Relaxed structures from a DFT study of Zr on Al's site near the interface of amorphous ZrO2 on amorphous Al2O3

They can include metastable forms and reference structures, such as a clean host or a free molecule. Learned potentials proposed many of the starting structures, and made any amorphous part.

A periodic cell (Al51O158Zr41, net moment 1 μB), relaxed in r2SCAN:
250
Lattice="11 0 0 0 11 0 0 0 23.5601" pbc="T T T"
O 0.691 4.5 0.135
Al 3.266 7.127 0.092
Zr 0.013 6.549 0.163
Zr 4.613 2.227 0.413
Zr 1.098 9.453 0.366
O 9.591 3.091 0.513
O 7.059 7.244 0.511
O 2.301 0.137 0.57
O 3.713 5.4 0.554
Zr 8.119 1.773 0.822
O 10.072 8.272 1.043
Zr 8.018 8.907 1.064
Zr 4.464 9.967 1.057
O 1.654 7.548 1.268
O 4.364 7.759 1.425
O 8.592 10.917 1.402
O 7.429 4.97 1.585
O 0.827 1.925 1.656
O 6.296 9.809 1.77
Zr 5.345 5.767 1.863
O 4.333 1.04 1.985
O 4.985 3.639 1.987
Zr 10.986 3.792 2.147
O 10.205 5.848 2.108
O 0.731 9.81 2.373
O 6.954 1.592 2.579
O 3.312 9.845 2.734
Zr 2.056 0.575 2.754
O 1.616 4.31 3.033
Zr 10.629 8.051 3.043
O 8.479 8.927 3.114
Zr 2.974 7.9 3.268
Zr 8.278 5.327 3.388
O 3.938 6.111 3.37
O 6.637 6.692 3.354
Zr 7.405 10.76 3.469
Zr 5.17 2.347 3.565
O 9.479 3.583 3.561
O 1.236 7.069 3.878
O 3.272 1.577 4.094
O 9.075 0.721 4.164
O 6.919 3.898 4.18
O 9.371 6.947 4.381
O 6.015 9.524 4.445
O 0.961 0.728 4.46
Zr 2.653 4.952 4.586
O 4.387 3.854 4.689
Zr 7.434 7.926 4.857
Zr 8.336 2.48 4.993
O 10.876 8.954 4.952
O 6.487 1.385 5.109
O 3.409 8.317 5.215
Zr 10.391 10.823 5.51
O 1.761 3.381 5.622
O 8.427 9.689 5.618
O 7.493 5.955 5.673
Zr 2.329 1.398 5.958
Zr 5.813 4.701 5.956
Zr 10.867 7.138 6.046
O 1.565 5.912 6.085
Zr 4.766 9.447 6.143
O 4.153 0.412 6.262
O 10 1.94 6.261
O 10.154 5.163 6.254
O 4.139 5.861 6.4
O 7.624 3.441 6.664
O 6.494 8.291 6.656
O 1.297 10.85 6.771
O 4.817 3.237 7.188
Zr 0.686 4.112 7.192
Zr 5.753 1.417 7.428
O 1.088 8.095 7.41
Zr 8.453 5.249 7.503
O 7.779 0.79 7.643
Zr 2.877 6.922 7.561
O 9.351 7.335 7.613
Zr 7.809 9.672 7.566
O 9.925 10.431 7.573
O 1.555 2.302 7.866
O 5.82 10.349 7.909
O 6.396 5.284 7.957
O 3.755 8.747 7.962
Zr 9.548 1.58 8.243
O 9.865 3.724 8.332
O 1.478 5.519 8.428
Zr 0.759 9.847 8.444
O 3.987 0.998 8.845
Zr 5.056 4.225 9.017
O 6.164 2.438 9.211
O 4.062 6.08 9.387
O 0.022 0.729 9.521
O 8.583 5.632 9.54
O 8.387 9.272 9.493
Zr 4.329 10.04 9.54
Zr 2.255 1.745 9.711
O 3.173 3.64 9.782
O 2.211 10.428 9.811
Zr 9.467 7.467 9.923
O 8.897 2.134 10.099
O 0.06 8.71 10.056
O 5.781 8.515 10.181
O 0.662 3.682 10.268
O 2.291 7.471 10.31
Zr 2.086 5.4 10.363
Zr 9.529 4.048 10.523
O 5.87 10.99 10.645
Zr 5.673 1.921 11.123
O 5.588 4.078 11.063
Zr 4.446 7.266 11.087
O 10.671 6.018 11.162
Zr 7.288 9.636 11.195
Zr 10.223 0.882 11.465
O 3.755 1.631 11.454
O 3.697 9.149 11.484
O 8.47 7.866 11.613
Zr 1.589 8.979 11.594
O 1.364 1.439 11.75
O 8.261 0.345 11.96
O 8.234 4.5 12.137
O 10.168 2.814 12.178
O 3.213 5.966 12.233
O 6.16 6.589 12.215
Zr 1.067 3.464 12.283
Al 6.513 4.859 12.286
O 10.979 10.146 12.307
Al 2.825 1.219 12.934
Al 10.738 6.387 12.928
O 6.523 2.131 12.957
Al 7.531 7.375 13.132
O 1.123 7.526 13.066
O 6.96 9.127 13.174
O 2.147 10.51 13.437
Al 8.164 1.369 13.531
O 0.573 4.935 13.545
O 2.414 2.913 13.702
O 9.065 6.383 13.713
O 4.332 0.608 13.81
O 9.898 0.825 13.833
Al 2.763 6.613 13.848
O 6.624 4.635 14.052
Al 8.407 4.591 14.123
Al 0.361 10.714 14.081
O 3.56 8.21 14.188
Al 5.671 1.536 14.418
O 8.717 2.873 14.448
Al 3.617 10.025 14.457
O 7.087 0.479 14.737
O 4.414 5.884 14.664
O 6.775 7.34 14.92
Al 6.874 9.704 14.854
Al 1.568 4.117 15.038
O 0.888 1.219 15.139
Al 10.263 2.143 15.142
Al 4.922 7.543 15.213
Al 5.405 4.62 15.313
O 2.035 5.852 15.347
O 10.83 9.659 15.399
O 5.21 9.501 15.477
O 5.243 2.818 15.568
O 10.891 3.781 15.661
O 8.247 9.172 15.832
O 8.449 5.219 15.971
O 3.103 10.825 15.97
Al 8.221 7.299 16.076
Al 2.224 1.35 16.274
O 2.469 3.204 16.271
O 10.004 7.086 16.388
O 9.615 1.206 16.495
Al 9.327 10.411 16.556
Al 10.263 5.203 16.654
Al 0.079 8.464 16.686
O 4.313 7.344 16.882
O 5.844 4.879 17.075
Al 2.317 6.28 17.074
Al 4.367 10.319 17.199
Al 5.509 2.427 17.343
O 1.642 7.943 17.361
O 5.313 0.752 17.464
O 7.258 2.855 17.531
Al 7.644 4.668 17.503
O 0.739 5.528 17.584
O 7.363 7.144 17.668
Al 8.499 1.644 17.756
O 10.36 9.694 17.823
O 8.028 10.96 17.828
O 2.48 1.537 17.988
Al 5.622 7.623 18.015
Al 2.549 3.382 18.052
O 9.575 4.397 18.138
O 3.2 5.188 18.185
O 5.548 9.346 18.212
O 2.99 10.076 18.409
O 4.416 3.156 18.624
Al 4.927 4.977 18.679
Al 2.136 8.672 18.898
Al 6.901 10.219 18.916
O 1.137 3.539 19.169
Al 0.129 5.051 19.245
O 9.114 2.055 19.328
O 7.58 5.101 19.252
O 5.34 6.592 19.387
Al 10.68 10.37 19.433
Al 2.672 0.495 19.48
Al 7.993 6.936 19.465
O 9.725 6.843 19.67
O 7.654 8.814 19.709
O 0.841 0.621 19.767
Al 8.788 3.834 19.781
O 0.677 8.985 19.858
O 1.107 6.232 20.198
O 3.047 7.905 20.167
O 6.681 0.411 20.282
Al 0.968 2.294 20.408
O 2.725 1.996 20.501
O 5.327 4.433 20.484
Al 3.96 3.205 20.607
Al 10.995 7.549 20.611
O 9.424 10.776 20.574
Al 8.239 1.273 20.72
O 10.22 4.24 20.752
O 3.726 10.62 20.781
Al 2.682 6.297 21.011
O 7.806 3.036 21.058
Al 5.702 6.079 21.208
O 7.269 6.927 21.207
O 2.962 4.516 21.359
Al 7.234 8.667 21.418
Al 3.949 8.86 21.397
Al 5.26 0.264 21.453
O 5.047 2.208 21.61
O 5.65 9.344 21.696
Al 6.356 3.455 21.865
O 4.303 6.946 21.953
O 0.405 2.401 22.104
O 0.049 8.071 22.312
Al 9.495 10.618 22.329
O 8.431 1.002 22.489
Al 10.306 3.848 22.552
O 6.338 5.06 22.629
O 8.381 9.277 22.599
O 1.929 6.343 22.665
O 9.383 5.502 22.945
O 3.091 8.916 23.047
Al 2.458 4.536 23.123
O 0.035 10.953 23.068
O 5.089 0.326 23.23
O 2.728 2.762 23.44
Al 1.236 1.517 23.487
O 6.561 2.687 23.514
Al 7.719 5.71 23.518

A periodic cell (Al51O158Zr41, charge +1), relaxed in r2SCAN:
250
Lattice="11 0 0 0 11 0 0 0 23.5601" pbc="T T T"
Al 3.31 7.115 0.022
O 0.748 4.484 0.102
Zr 0.07 6.522 0.121
Zr 1.151 9.432 0.334
Zr 4.651 2.263 0.413
O 9.661 3.081 0.486
O 3.746 5.393 0.505
O 7.147 7.243 0.509
O 2.365 0.124 0.551
Zr 8.163 1.827 0.839
Zr 4.487 9.971 0.959
O 10.133 8.231 1.068
Zr 8.102 8.879 1.085
O 1.731 7.532 1.18
O 4.415 7.757 1.345
O 7.5 4.932 1.515
O 8.584 10.953 1.46
O 0.879 1.888 1.641
O 6.313 9.771 1.701
Zr 5.365 5.755 1.828
O 4.404 1.091 1.991
O 5.031 3.687 1.962
Zr 0.034 3.756 2.139
O 10.285 5.796 2.071
O 0.846 9.73 2.365
Zr 2.085 0.541 2.743
O 7.042 1.711 2.669
O 3.416 9.88 2.664
O 1.656 4.278 3.015
Zr 10.737 7.909 3.049
Zr 3.036 7.912 3.12
O 8.454 8.944 3.154
Zr 8.3 5.257 3.307
O 3.982 6.133 3.335
O 6.675 6.622 3.328
Zr 7.327 10.778 3.311
O 9.465 3.485 3.518
Zr 5.108 2.434 3.592
O 1.388 6.919 3.71
O 3.229 1.609 4.091
O 6.931 3.979 4.248
O 9.353 6.848 4.301
O 0.914 0.705 4.445
O 8.838 0.497 4.5
O 6.138 9.639 4.537
Zr 2.534 5.125 4.579
O 4.319 3.972 4.656
Zr 7.36 7.899 4.831
O 0.025 8.877 4.857
Zr 8.227 2.466 5.029
O 3.437 8.373 5.05
O 6.257 1.571 5.165
O 1.705 3.453 5.545
Zr 10.444 10.689 5.498
Zr 2.26 1.475 5.944
O 7.317 6.051 5.884
O 8.781 8.955 5.917
Zr 5.656 4.758 6.012
O 1.284 6.007 6.112
O 4.049 0.387 6.244
O 9.999 2.101 6.236
Zr 10.431 7.229 6.18
Zr 4.645 9.405 6.183
O 9.892 5.199 6.311
O 3.921 5.867 6.508
O 7.56 3.417 6.736
O 6.354 8.335 6.651
O 1.227 10.9 6.783
Zr 0.5 4.084 7.043
O 4.633 3.216 7.15
O 7.65 0.712 7.314
Zr 5.606 1.368 7.313
O 0.788 8.149 7.448
Zr 8.274 5.218 7.629
Zr 7.72 9.63 7.563
O 9.844 10.5 7.568
Zr 2.526 6.888 7.681
O 1.538 2.389 7.836
O 9.219 7.22 7.871
O 3.522 8.752 7.93
O 5.694 10.351 7.995
Zr 9.352 1.599 8.113
O 6.217 5.183 8.099
O 9.881 3.683 8.415
Zr 0.713 9.905 8.447
O 1.338 5.279 8.472
O 3.699 0.847 8.82
Zr 4.771 4.143 9.003
O 5.769 2.322 9.186
O 10.942 0.892 9.438
O 3.863 6.021 9.481
O 8.21 9.234 9.461
Zr 4.162 9.936 9.554
Zr 2.129 1.715 9.707
O 8.244 2.205 9.683
O 8.54 5.59 9.69
O 1.794 7.386 9.78
O 2.865 3.656 9.916
Zr 9.408 7.486 9.991
O 2.046 10.338 9.966
O 5.684 8.421 10.141
O 10.706 9.195 10.185
Zr 9.19 3.768 10.425
Zr 1.802 5.385 10.446
O 5.675 10.903 10.781
O 0.258 3.988 10.903
Zr 5.583 1.876 11.107
O 5.559 4.087 11.051
Zr 4.597 7.046 11.083
Zr 7.155 9.576 11.188
Zr 10.415 0.196 11.346
O 10.903 6.722 11.331
O 3.497 8.766 11.321
O 3.642 1.697 11.401
Zr 1.427 8.526 11.478
O 8.318 7.835 11.601
O 1.182 1.428 11.741
O 9.589 2.195 11.789
O 8.438 0.023 11.913
O 2.95 6.156 12.123
O 8.353 4.544 12.191
Al 6.596 4.727 12.299
O 6.193 6.469 12.261
O 0.2 9.849 12.564
Zr 0.207 3.047 12.7
O 6.765 2.216 12.769
Al 2.793 1.34 12.907
Al 10.777 6.506 13.114
Al 8.49 1.468 13.184
Al 7.504 7.363 13.177
O 6.868 9.089 13.188
O 1.19 7.553 13.401
O 0.4 4.902 13.5
O 2.098 2.903 13.649
O 2.286 10.746 13.582
O 4.521 0.77 13.676
O 10.27 0.924 13.734
O 9.072 6.491 13.772
Al 2.797 6.74 13.887
O 6.736 4.567 14.077
Al 8.525 4.672 14.137
O 9.191 2.991 14.199
O 3.696 8.318 14.166
Al 0.571 10.694 14.216
Al 5.917 1.647 14.281
Al 3.799 10.176 14.426
O 7.346 0.597 14.543
O 4.476 5.923 14.559
Al 6.991 9.863 14.784
O 6.826 7.252 14.937
Al 1.672 4.112 15.014
Al 5.024 7.604 15.172
Al 10.419 2.102 15.323
Al 5.473 4.673 15.297
O 2.112 5.833 15.323
O 0.942 1.146 15.435
O 5.379 2.832 15.511
O 5.367 9.604 15.459
O 10.866 9.667 15.46
O 0.061 3.743 15.757
O 8.296 9.193 15.767
O 8.574 5.157 15.956
Al 8.293 7.334 16.044
O 3.346 10.956 15.958
O 2.661 3.232 16.225
Al 2.398 1.39 16.323
O 10.069 7.082 16.378
O 9.526 1.187 16.467
Al 9.373 10.379 16.585
Al 10.358 5.202 16.67
Al 0.139 8.456 16.718
O 4.413 7.366 16.826
O 5.925 4.921 17.045
Al 2.393 6.298 17.057
Al 4.51 10.368 17.207
Al 5.583 2.45 17.305
O 1.727 7.962 17.338
O 7.325 2.886 17.499
Al 7.726 4.688 17.491
O 5.473 0.778 17.551
O 0.829 5.556 17.58
O 7.463 7.155 17.647
Al 8.47 1.605 17.782
O 10.398 9.668 17.86
O 8.084 10.905 17.856
O 2.632 1.599 18.014
Al 2.663 3.435 18.028
Al 5.713 7.627 17.977
O 9.67 4.419 18.151
O 3.297 5.232 18.168
O 5.618 9.341 18.218
O 3.066 10.115 18.361
O 4.515 3.198 18.597
Al 5.028 4.999 18.669
Al 2.226 8.706 18.869
Al 6.95 10.212 18.958
O 1.247 3.558 19.144
Al 0.218 5.05 19.235
O 7.654 5.106 19.24
O 9.132 2.061 19.316
O 5.452 6.613 19.366
Al 10.757 10.385 19.445
Al 2.761 0.516 19.468
Al 8.052 6.949 19.474
O 0.918 0.65 19.715
O 9.781 6.881 19.676
O 7.692 8.806 19.747
Al 8.867 3.845 19.775
O 0.78 9.011 19.86
O 3.143 7.907 20.111
O 1.174 6.259 20.158
O 6.762 0.416 20.309
Al 1.058 2.312 20.388
O 2.806 1.994 20.518
O 5.406 4.449 20.466
Al 4.041 3.212 20.581
Al 0.069 7.574 20.594
O 9.504 10.801 20.588
Al 8.31 1.292 20.747
O 10.32 4.232 20.727
O 3.82 10.621 20.742
Al 2.749 6.298 20.958
O 7.911 3.07 21.097
Al 5.763 6.083 21.2
O 7.342 6.913 21.241
O 3.029 4.518 21.313
Al 5.328 0.289 21.449
Al 4.022 8.863 21.355
Al 7.292 8.658 21.459
O 5.132 2.223 21.58
O 5.708 9.349 21.738
Al 6.426 3.466 21.86
O 4.357 6.949 21.918
O 0.461 2.38 22.076
O 0.1 8.083 22.303
Al 9.547 10.631 22.337
O 8.481 1.007 22.517
Al 10.369 3.83 22.525
O 6.361 5.065 22.632
O 1.972 6.33 22.6
O 8.448 9.286 22.625
O 9.44 5.488 22.904
O 3.129 8.919 22.984
Al 2.501 4.529 23.073
O 0.078 10.954 23.092
O 5.133 0.373 23.215
O 2.771 2.757 23.411
Al 1.292 1.505 23.467
O 6.609 2.696 23.515
Al 7.774 5.717 23.464

A periodic cell (Al51O158Zr41, net moment 1 μB), relaxed in r2SCAN:
250
Lattice="11 0 0 0 11 0 0 0 23.5601" pbc="T T T"
Al 7.712 5.677 0.011
O 0.684 4.515 0.075
Zr 10.995 6.556 0.136
Zr 1.07 9.482 0.341
Zr 4.56 2.282 0.444
O 2.281 0.155 0.502
O 9.586 3.083 0.492
O 3.795 5.362 0.456
O 7.004 7.189 0.597
Zr 8.064 1.809 0.803
O 9.932 8.226 0.97
Zr 7.963 8.9 1.002
Zr 4.406 10.013 0.998
O 1.386 7.593 1.425
O 4.313 7.732 1.393
O 8.501 10.938 1.396
O 0.809 1.918 1.619
O 7.429 4.905 1.617
O 6.223 9.786 1.744
Zr 5.37 5.769 1.907
O 4.29 1.052 1.987
O 4.973 3.666 2.05
Zr 10.956 3.782 2.12
O 10.193 5.794 2.074
O 0.588 9.907 2.275
O 6.918 1.618 2.575
O 3.188 9.819 2.613
Zr 2.031 0.6 2.747
O 1.641 4.252 2.936
Zr 10.617 8.058 2.935
O 8.483 8.912 3.08
Zr 2.946 7.864 3.211
O 3.915 6.091 3.34
Zr 8.293 5.283 3.438
O 6.645 6.602 3.441
Zr 7.37 10.754 3.382
Zr 5.173 2.38 3.632
O 9.525 3.537 3.607
O 1.238 6.894 3.956
O 3.273 1.639 4.097
O 9.002 0.585 4.306
O 6.996 3.873 4.313
O 9.461 6.898 4.347
O 1.011 0.659 4.48
Zr 2.635 4.853 4.513
O 6.183 9.534 4.524
O 4.431 3.939 4.74
O 0.061 8.945 4.806
Zr 7.54 7.908 4.918
O 3.453 8.38 5.046
O 6.479 1.44 5.141
Zr 8.387 2.433 5.072
O 1.75 3.313 5.564
Zr 10.44 10.723 5.556
O 7.62 5.913 5.78
Zr 0.209 7.07 5.8
O 8.691 9.361 5.808
Zr 2.397 1.323 5.997
O 4.246 0.249 6.088
Zr 5.822 4.825 6.07
O 1.808 5.806 6.188
Zr 4.782 9.284 6.23
O 10.19 1.854 6.274
O 10.306 5.358 6.501
O 4.344 6.05 6.599
O 6.529 8.208 6.681
O 8.064 3.325 6.836
O 1.375 10.741 6.766
O 4.972 3.189 7.149
Zr 0.824 4.067 7.239
Zr 5.789 1.254 7.275
O 1.072 7.937 7.449
O 7.849 0.668 7.48
O 9.999 10.416 7.63
Zr 8.555 5.249 7.651
Zr 7.918 9.463 7.71
O 1.727 2.301 7.838
Zr 2.947 6.818 7.875
O 8.956 7.445 8.016
O 3.771 8.676 8.039
O 5.893 10.257 7.968
Zr 9.509 1.625 8.147
O 6.527 5.116 8.05
Zr 0.796 9.745 8.415
O 3.922 0.878 8.497
O 10.157 3.649 8.531
O 1.68 5.258 8.622
O 6.277 2.205 9.091
Zr 5.208 3.953 9.092
O 0.061 0.841 9.467
O 4.276 5.869 9.515
Zr 2.372 1.586 9.685
O 8.738 5.472 9.699
O 8.579 9.445 9.715
Zr 4.464 10.225 9.673
O 2.188 10.312 9.76
O 3.358 3.429 9.912
Zr 9.488 7.427 10.03
O 0.142 8.619 10.1
O 8.84 2.145 10.212
O 2.421 7.25 10.248
O 5.931 8.531 10.292
O 6.23 0.048 10.566
Zr 2.327 5.101 10.593
Zr 9.811 4.067 10.748
O 0.86 3.639 10.837
O 3.904 0.856 10.978
Zr 6.909 1.868 10.998
O 6.022 3.829 11.015
Zr 4.588 7.204 11.059
O 10.675 5.972 11.272
Zr 7.373 9.58 11.329
Zr 10.354 0.803 11.379
O 3.717 9.045 11.392
Zr 1.657 8.836 11.52
O 1.577 1.238 11.708
O 8.507 7.789 11.723
O 8.329 0.453 12.132
O 3.405 5.886 12.239
O 6.282 6.425 12.248
O 8.42 4.284 12.301
Al 6.676 4.699 12.364
O 10.934 10.181 12.382
O 10.39 2.457 12.473
Al 3.187 0.624 12.557
Zr 1.39 2.959 12.829
O 6.478 2.051 13.005
Al 10.851 6.265 13.005
O 1.238 7.406 12.961
Al 7.591 7.274 13.219
O 7.049 9.045 13.291
O 2.215 10.255 13.358
O 4.67 10.972 13.413
O 0.877 4.842 13.592
Al 8.047 1.199 13.81
O 3.19 2.033 13.756
O 9.179 6.25 13.813
Al 2.82 6.554 13.792
O 6.696 4.527 14.143
O 3.756 8.068 14.052
Al 0.407 10.585 14.097
Al 5.345 1.414 14.227
Al 8.512 4.48 14.323
Al 3.713 9.83 14.38
O 9.559 0.334 14.622
O 8.659 2.703 14.555
O 0.856 1.42 14.748
O 4.363 5.727 14.717
O 6.817 0.458 14.891
Al 6.793 9.693 14.915
O 6.777 7.237 14.966
Al 10.208 2.125 15.238
Al 4.948 7.386 15.219
Al 5.371 4.456 15.301
O 1.979 6.287 15.347
O 0.319 9.357 15.269
O 10.499 4.026 15.529
Al 1.154 4.724 15.473
O 5.121 2.66 15.614
O 5.183 9.336 15.603
O 3.359 0.028 15.712
Al 2.478 1.634 15.672
O 8.208 9.216 15.881
O 2.277 3.473 15.974
O 8.31 5.254 16.12
Al 8.13 7.408 16.18
Al 9.229 10.659 16.419
O 9.877 7.148 16.548
Al 0.053 8.489 16.704
O 9.883 1.46 16.813
Al 10.028 5.331 16.769
O 4.185 7.299 16.872
O 5.719 4.886 17.055
Al 2.457 6.49 17.055
Al 4.332 10.352 17.119
O 0.768 5.417 17.277
Al 5.491 2.35 17.379
O 1.524 7.921 17.543
O 2.558 1.658 17.553
O 7.208 2.924 17.585
Al 7.43 4.745 17.569
O 10.306 9.845 17.641
O 7.976 0.162 17.731
O 5.363 0.674 17.743
O 7.2 7.204 17.699
Al 8.553 1.816 17.834
Al 2.482 3.438 17.833
Al 5.474 7.663 18.035
O 3.11 5.198 18.112
O 5.382 9.354 18.242
O 2.867 10.159 18.207
O 9.644 4.525 18.287
O 4.365 3.177 18.564
Al 4.805 4.977 18.644
Al 6.69 10.471 18.754
Al 2.053 8.821 18.933
O 1.14 3.541 19.042
Al 2.615 0.653 19.154
Al 0.188 5.019 19.193
O 7.551 5.214 19.28
Al 10.587 10.493 19.281
O 9.098 2.204 19.416
O 5.168 6.588 19.351
Al 7.928 7.139 19.427
O 0.798 0.738 19.489
O 7.546 9.046 19.585
O 9.628 7.066 19.667
O 0.571 9.134 19.832
Al 8.78 3.985 19.863
O 1.057 6.31 20.098
O 2.951 8.016 20.183
O 6.629 0.544 20.276
O 2.684 2.033 20.308
Al 0.915 2.321 20.316
O 5.277 4.455 20.444
Al 3.891 3.248 20.543
O 9.413 10.895 20.524
Al 10.948 7.654 20.57
O 3.672 10.701 20.634
Al 8.195 1.369 20.736
O 10.286 4.314 20.766
Al 2.627 6.363 20.971
O 7.804 3.147 21.131
Al 5.705 6.12 21.121
O 7.154 7.126 21.091
O 2.873 4.562 21.287
Al 7.152 8.869 21.285
Al 3.883 9.001 21.34
Al 5.165 0.378 21.401
O 4.959 2.286 21.597
O 5.566 9.463 21.691
Al 6.293 3.513 21.851
O 4.302 6.97 21.863
O 0.39 2.386 22.034
O 0.069 8.093 22.29
Al 9.462 10.656 22.268
O 8.391 1.034 22.488
Al 10.307 3.854 22.536
O 6.385 5.139 22.541
O 8.312 9.334 22.538
O 1.962 6.407 22.688
O 9.351 5.507 22.941
O 3.091 8.914 23.03
O 10.994 10.961 23.034
Al 2.45 4.559 23.08
O 5.007 0.406 23.197
Al 1.209 1.522 23.443
O 2.692 2.784 23.392
O 6.497 2.743 23.505
Al 3.462 7.095 23.491
